Calculations on IrAg2Cu2Al5 (space group Cm) with HSE yield a calculated electronic band gap of 0.0 eV. Calculations on MnInSi (space group Pnma) with TASK yield a calculated electronic band gap of 0.5 eV. Calculations on GaHgSbSe (space group R3m) with r²SCAN yield a calculated electronic band gap of 0.0 eV. With LAK, we obtain for As<sub>4</sub>BeMgSi<sub>2</sub> (space group I-4) (-3% biaxial strain in the (001) plane, other dimensions held) a calculated electronic band gap of 1.7 eV. With HSE, we obtain for tetragonal strontium stannate (+3% biaxial strain in the (001) plane, other dimensions held) a calculated electronic band gap of 2.7 eV. In experiments on unstrained SrSnO3 (orthorhombic perovskite, Pnma), the band gap is 4.27 eV (indirect). Calculations on SbScY (space group I4/mmm) with optB86b-vdW+U yield a calculated electronic band gap of 0.0 eV. With HSE, we obtain for PPbRb (space group P6<sub>3</sub>mc) (on the lattice of RbPbAs) a calculated electronic band gap of 0.8 eV. With HSE, we obtain for orthorhombic calcium zirconate (space group Pnma) a calculated electronic band gap of 5.7 eV.